Calculated properties

[r²SCAN] YbAu2 (I4/mmm): dNN(Au–Au) = 3.00 Å, minimum Yb–Au interatomic distance = 3.02 Å
[r²SCAN] YRh2Zn2 (P4/mbm): dNN(Zn–Zn) = 2.44 Å, minimum Rh–Zn interatomic distance = 2.59 Å, minimum Y–Zn interatomic distance = 2.88 Å
[r²SCAN+U] Li4Co3MnO8 (P-1): minimum Mn–O interatomic distance = 1.90 Å, minimum Co–O interatomic distance = 1.92 Å, minimum Li–O interatomic distance = 2.01 Å
[r²SCAN] Zr2Nb2Pt (I4/mmm): dNN(Nb–Nb) = 2.82 Å, minimum Zr–Pt interatomic distance = 2.90 Å
[r²SCAN] ScMgIrPd (P4mm): minimum Sc–Ir interatomic distance = 2.72 Å, minimum Mg–Ir interatomic distance = 2.74 Å, minimum Mg–Pd interatomic distance = 2.75 Å
[r²SCAN+rVV10] PtOF2 (Pca2_1): minimum Pt–F interatomic distance = 1.89 Å, minimum Pt–O interatomic distance = 1.97 Å
[r²SCAN] Ca2GeO4 (P2_1/c): minimum Ge–O interatomic distance = 1.73 Å, minimum Ca–O interatomic distance = 2.23 Å
[r²SCAN+rVV10] PaAsTe (I4/mmm): minimum Pa–As interatomic distance = 2.88 Å, minimum Pa–Te interatomic distance = 3.22 Å
[r²SCAN] Sc2ZrCo4Ge4 (Immm): minimum Co–Ge interatomic distance = 2.39 Å, minimum Sc–Ge interatomic distance = 2.77 Å, minimum Zr–Ge interatomic distance = 2.78 Å
[r²SCAN] Sr3PuRe2N8 (P-3m1): minimum Re–N interatomic distance = 1.75 Å, minimum Pu–N interatomic distance = 2.27 Å, minimum Sr–N interatomic distance = 2.39 Å
[r²SCAN] HfV4Mn5 (P4/mmm): minimum V–Mn interatomic distance = 2.55 Å, minimum Hf–Mn interatomic distance = 2.90 Å
[r²SCAN] Hf2Mn3Ga (R-3m): minimum Mn–Ga interatomic distance = 2.58 Å, minimum Hf–Mn interatomic distance = 3.00 Å
[r²SCAN+rVV10] Rb2Tm2PuS6 (C2/m): minimum Pu–S interatomic distance = 2.69 Å, minimum Tm–S interatomic distance = 2.70 Å, minimum Rb–S interatomic distance = 3.32 Å
[r²SCAN] Ru2AlGe (P4/mmm): minimum Ru–Ge interatomic distance = 2.57 Å, minimum Ru–Al interatomic distance = 2.61 Å
[r²SCAN] Co3Zn2 (R-3m): dNN(Co–Co) = 2.43 Å, dNN(Zn–Zn) = 2.55 Å
[r²SCAN] Rh3InSnS2 (R-3m): minimum Rh–S interatomic distance = 2.28 Å, minimum Rh–Sn interatomic distance = 2.76 Å, minimum Rh–In interatomic distance = 2.85 Å
[r²SCAN+rVV10] C30H24O4P2 (P-1): minimum C–H interatomic distance = 1.08 Å, dNN(C–C) = 1.39 Å, minimum C–O interatomic distance = 1.40 Å, minimum P–O interatomic distance = 1.48 Å
[r²SCAN] Pd2V3TeS6 (P-62m): minimum V–S interatomic distance = 2.31 Å, minimum Pd–S interatomic distance = 2.38 Å, minimum Te–S interatomic distance = 2.57 Å
[r²SCAN] Ca2AlTiSi2O9F (P-1): minimum Si–O interatomic distance = 1.63 Å, minimum Al–F interatomic distance = 1.84 Å, minimum Ti–O interatomic distance = 1.85 Å, minimum Ca–O interatomic distance = 2.25 Å, minimum Ca–F interatomic distance = 2.29 Å
[r²SCAN+rVV10] SrAu3Bi3 (P6_3/m): minimum Au–Bi interatomic distance = 2.85 Å, minimum Sr–Au interatomic distance = 3.32 Å
[r²SCAN+U] TlMgUCl6 (P-31c): minimum Mg–Cl interatomic distance = 2.52 Å, minimum U–Cl interatomic distance = 2.78 Å, minimum Tl–Cl interatomic distance = 3.22 Å
[r²SCAN] MoNi4Rh (F-43m): dNN(Ni–Ni) = 2.31 Å, minimum Mo–Ni interatomic distance = 2.71 Å, minimum Ni–Rh interatomic distance = 2.71 Å
[r²SCAN] Rh2CoAl (P4/mmm): minimum Rh–Al interatomic distance = 2.55 Å, minimum Rh–Co interatomic distance = 2.59 Å
[r²SCAN] LaCo4Zn8 (I4/mmm): dNN(Co–Co) = 2.42 Å, minimum Co–Zn interatomic distance = 2.52 Å, dNN(Zn–Zn) = 2.61 Å, minimum La–Zn interatomic distance = 3.10 Å
[r²SCAN] LiNpVO6 (P-1): minimum V–O interatomic distance = 1.68 Å, minimum Np–O interatomic distance = 1.78 Å, minimum Li–O interatomic distance = 2.04 Å
[r²SCAN] Sc4ZrPd5 (P4/mmm): minimum Sc–Pd interatomic distance = 2.82 Å, minimum Zr–Pd interatomic distance = 2.93 Å
[r²SCAN] Ti6CuAl3 (P2_1/m): minimum Ti–Cu interatomic distance = 2.64 Å, minimum Ti–Al interatomic distance = 2.76 Å
[r²SCAN+rVV10] C15H15N3O2S (P-1): minimum C–S interatomic distance = 1.69 Å
[r²SCAN] NiPd3Zn (C2/m): dNN(Ni–Ni) = 2.44 Å, minimum Ni–Pd interatomic distance = 2.54 Å, minimum Pd–Zn interatomic distance = 2.58 Å
[r²SCAN] Ca6Cu2Ag (Immm): dNN(Cu–Cu) = 2.42 Å, minimum Ca–Cu interatomic distance = 2.98 Å, minimum Ca–Ag interatomic distance = 3.18 Å
[r²SCAN] HfAg2Zn9 (R-3m): dNN(Zn–Zn) = 2.49 Å, minimum Ag–Zn interatomic distance = 2.86 Å, minimum Hf–Zn interatomic distance = 2.93 Å
[r²SCAN+rVV10] Tl2Mn2NpSe4 (C2/m): minimum Mn–Se interatomic distance = 2.50 Å, minimum Np–Se interatomic distance = 2.92 Å, minimum Tl–Se interatomic distance = 3.30 Å